First-principles data

Al (space group Fm-3m), cleavage through a sheet of Cr on Al sites in the (111) plane, 3.63 Cr per nm² or 1 per 4 primitive cells of the plane, neutral cell, cut between atomic planes 2.30 Å apart by PBEsol on rescaled r2SCAN geometries (remark: not checked against measurements) => relaxed work of separation W_sep (both surfaces combined) 2.16 J m-2